DFT results

## GeCl2 (Pnnm)
rev-vdW-DF2 results
mass density: 3.10 g cm⁻³

## HfVNiRh5 (P4/mmm)
PBEsol results
mass density: 12.25 g cm⁻³
electronic density of states at the Fermi level N(E$_F$): 0.66 per eV per atom

## CaBeF$_4$ (calcium fluoroberyllate) (I4$_1$/amd, #141)
r2SCAN results
mass density: 2.89 g cm⁻³
E$_{compound}$ − E$_{competing}$ phases: -32 meV/atom
cohesive energy of the solid: 5.47 eV per atom

## As$_3$S$_6$Sb (Pc, #7)
r2SCAN+rVV10 results
mass density: 3.68 g cm⁻³
E$_{compound}$ − E$_{competing}$ phases: 13 meV/atom
cohesive energy of the solid: 3.24 eV per atom

## TcZr (Pm$\bar{3}$m, #221)
r2SCAN results
mass density: 8.92 g cm⁻³
E$_{compound}$ − E$_{competing}$ phases: -50 meV/atom
cohesive energy of the solid: 6.37 eV per atom
electronic density of states at the Fermi level N(E$_F$): 0.90 per eV per atom

## Li2NiO2 (P-3m1)
r2SCAN results
mass density: 4.20 g cm⁻³
E$_{compound}$ − E$_{competing}$ phases: 30 meV/atom
cohesive energy of the solid: 4.35 eV per atom

## Cs$_2$P$_2$Ti (Ibam, #72)
r2SCAN results
mass density: 3.52 g cm⁻³
E$_{compound}$ − E$_{competing}$ phases: -65 meV/atom
cohesive energy of the solid: 3.39 eV per atom

## Al$_3$Pt$_2$Ti (Pn$\bar{3}$m, #224)
r2SCAN results
mass density: 8.14 g cm⁻³
E$_{compound}$ − E$_{competing}$ phases: 135 meV/atom
cohesive energy of the solid: 5.33 eV per atom
electronic density of states at the Fermi level N(E$_F$): 0.90 per eV per atom